Simulation summary

[CCSD(T) (PySCF, jul-cc-pV(D+d)Z)] the reaction of HF with (HO)2Si in an F-capped Si2O2 ring: E_rxn = -1.654 eV
[MP2 (PySCF)] HF + (HO)3Si-OSi(OH)3 reaction: E_rxn = -0.032 eV
[MP2 (Psi4, basis: jun-cc-pV(Q+d)Z)] (H3C)3Si-OCF (CO elimination): E_rxn = -2.412 eV
[CCSD(T) (PySCF, jul-cc-pV(D+d)Z)] reaction of HF with the F2Si unit of an F-terminated Si3O3 ring: E_rxn = -0.488 eV